oxidative addition reaction IrH(CO)3 + H2O → IrH2(OH)(CO)3 in the gas phase by transition-state theory with Eckart tunneling on PW6B95-D3(BJ)//ωB97X-D3(BJ) (remark: the same calculation in ωB97M-V missed its lab check on rates; may be far slower at low pressure) => log₁₀[k∞(100 °C)/(cm³ molec⁻¹ s⁻¹)] -33.8, log₁₀[k∞(200 °C)/(cm³ molec⁻¹ s⁻¹)] -29.6, log₁₀[k∞(300 °C)/(cm³ molec⁻¹ s⁻¹)] -26.7, log₁₀[k∞(400 °C)/(cm³ molec⁻¹ s⁻¹)] -24.7
reaction ZrH2F(g) + e⁻ → ZrH2⁺(g) + F(g) + 2e⁻ by PBE0-D3(BJ)//ωB97X-D3(BJ) (remark: not checked against measurements) => thermochemical threshold at 0 K 13.77 eV
otherwise uncovered silicon (001) surface with 2×1 periodicity, reaction H* + H* → H2(g) (recombinative desorption) at neighbouring atoms of two dimers in one row (Ge-H and Ge-H), 2.36 nm² supercell by transition-state theory on rev-vdW-DF2//r²SCAN+rVV10 (remark: r2SCAN+rVV10 missed its lab check on barriers; a state with two lone dangling bonds may have a lower, spin-polarized form) => common logarithm of the reaction rate constant over the barrier (s⁻¹) at T = 400 °C 3.3, common logarithm of the reaction rate constant over the barrier (s⁻¹) at T = 600 °C 5.6, common logarithm of the reaction rate constant over the barrier (s⁻¹) at T = 800 °C 7.0, common logarithm of the reaction rate constant over the barrier (s⁻¹) at T = 1000 °C 8.0
one Na atom on free-standing pristine monolayer h-BN, at 6% biaxial tension by RPBE on r²SCAN+rVV10 geometries (remark: the same calculation in r2SCAN+rVV10 missed its lab check) => E_ads at the most favorable site, referenced to the isolated atom, positive for binding -0.02 eV, relative energy of the permeation transition state (reference: isolated atom) 7.22 eV
Al substituting for Co at the coincidence interface of Si-terminated CoSi2(111) with N-terminated WC-type TaN(0001), substituting for Co 1.4 Å from the interface plane, one solute atom per 0.86 nm², matched at 7:12 surface cells, rotated by 10.9°, TaN strained by -2.2% and -2.2% by r²SCAN (remark: not checked against measurements; an idealized interface, with no sites tried inside the TaN; a lower structure may exist; the clean interface may be only metastable) => impurity segregation energy with respect to a substitutional lattice site in bulk CoSi2 (negative if bound) -0.76 eV
CCHCHCHO(ads) on Mo(321) by optB88-vdW//rev-vdW-DF2 (remark: the same calculation in rev-vdW-DF2 missed its lab check) => ΔEf (vs. CH4(g), H2O(g), H2(g)) 2.36 eV
NTi (space group Fm-3m, no. 225), platinum at an interstitial site (Pt_{i}) by r²SCAN (remark: not checked against measurements; it pushes an atom of N off its site) => dissolution energy of Pt, referenced to bulk Pt 11.06 eV
InGaZnO4 (space group P2/m), vacancy of In, Ga and Zn ordered in rows, charge -1, spin 1, on the In site with 6 O at a mean 2.19 Å, about C2h symmetry, nucleus: Ga with 5 O at 1.87 to 2.17 Å, 3.7 Å from the atom with the most spin, mean of 4 alike by HSE06 (remark: this charge is never the stable one) => e²qQ/h for ⁶⁹Ga 10.4 MHz, nuclear quadrupole coupling asymmetry η 0.16, Voronoi spin population of the atom -0.001 electrons